| Formula | System | Method | Mean d_F-Ru to the surface prior to the kick [Å] | Bader effective charge of the struck fluorine atom before momentum transfer [e] | pre-recoil average Bader net charge of the ruthenium atoms bonded to it [e] |
|---|---|---|---|---|---|
| initially bare Ru(0001), then modified (added F: 1.3 per nm²) | recoil ejection of F from the surface, kick along the outward normal to the F atom, which has 3 F-Ru bonds to the surface and is outermost, 0.76 nm² cell at 0 K | r2SCAN | 2.26 | -0.67 | 0.13 |